First-principles data

crystal & symmetry & system & functional & remark & result \\
\hline
Mg3Cu2ZnSi2 & P3m1 & on the lattice of Mg3Ir2ZnSi2 & DFT-HSE06 & - & average DOS within approximately ±0.2 eV of the Fermi level 0.274 states/eV per atom \\
intermetallic SrPt5 & P6/mmm & under biaxial strain of +2.4% in the (10-10) plane & DFT-HSE06 & - & average DOS within approximately ±0.2 eV of the Fermi level 0.484 states/eV per atom; E_strain 19.51 meV/atom; half-trace of the in-plane stress tensor (compression negative) 6.811 GPa \\
Mg2Hf2AsP3 & Pm & under 6 GPa & r²SCAN+D3(BJ) & - & average DOS within approximately ±0.2 eV of the Fermi level 0.142 states/eV per atom \\
kotulskite (palladium monotelluride) & P63/mmc & uniaxial strain ∥ [0001]: -0.75% & HISS & - & average DOS within approximately ±0.2 eV of the Fermi level 0.374 states/eV per atom; E_strain 0.431 meV/atom; uniaxial stress (tension positive) -0.880 GPa \\
intermetallic CaAl & P63/mmc & - & DFT-HSE06 & doubtful & average DOS within approximately ±0.2 eV of the Fermi level 0.291 states/eV per atom \\
intermetallic Pt2Ag & P-3m1 & - & DFT-PBEsol & - & average DOS within approximately ±0.2 eV of the Fermi level 1.031 states/eV per atom; avg. Fermi velocity vF 4.470 10⁵ m/s; direction-averaged Drude plasma frequency 7.103 eV; intraband plasma frequency ωp (E ∥ ab) 7.703 eV; c-axis Drude plasma frequency 5.715 eV; direction-averaged ρλ 6.119 10⁻¹⁶ Ω m² \\
CaAg3Ge (calcium silver germanide) & P4mm & in the unit cell of CaPd3Ge & DFT-PBEsol & - & average DOS within approximately ±0.2 eV of the Fermi level 0.447 states/eV per atom; direction-averaged Drude plasma frequency 5.548 eV; intraband plasma frequency ωp (E ∥ ab) 5.618 eV; c-axis Drude plasma frequency 5.406 eV; direction-averaged ρλ 12.01 10⁻¹⁶ Ω m²; bulk resistivity × MFP, basal plane 11.55 10⁻¹⁶ Ω m² \\
HfTi3C2N2 & P4/mmm & - & DFT-HSE06 & - & average DOS within approximately ±0.2 eV of the Fermi level 0.265 states/eV per atom \\
InAl3N3P & P3m1 & - & DFT (LDA) & - & average DOS within approximately ±0.2 eV of the Fermi level 0.079 states/eV per atom \\
Ti6GaSi & Pm-3 & - & HISS & - & average DOS within approximately ±0.2 eV of the Fermi level 1.028 states/eV per atom \\
Sc2PBi & P63/mmc & under biaxial strain of +1.5% in the (11-20) plane & DFT-PBEsol & - & average DOS within approximately ±0.2 eV of the Fermi level 0.649 states/eV per atom; E_strain 1.505 meV/atom; half-trace of the in-plane stress tensor (compression negative) 1.041 GPa \\
intermetallic MgScCuSn & F-43m & - & AM05 & doubtful & average DOS within approximately ±0.2 eV of the Fermi level 0.378 states/eV per atom; avg. Fermi velocity vF 4.483 10⁵ m/s \\
Ge3Te4 & R-3m & - & r²SCAN+SOC & doubtful & average DOS within approximately ±0.2 eV of the Fermi level 0.494 states/eV per atom \\
PtV2Si2 (platinum vanadium silicide) & P4/mbm & - & HSEsol+SOC & - & average DOS within approximately ±0.2 eV of the Fermi level 0.561 states/eV per atom \\
Ca3GaO (calcium gallium oxide) & Pm-3m & ε_biax = +1.6% in the (001) plane, all other strains zero & DFT (LDA) & - & average DOS within approximately ±0.2 eV of the Fermi level 0.765 states/eV per atom; E_strain 3.799 meV/atom; half-trace of the in-plane stress tensor (compression negative) 2.083 GPa \\
CuMo5 & Cmmm & - & vdW-DF3-opt2 & - & average DOS within approximately ±0.2 eV of the Fermi level 1.093 states/eV per atom \\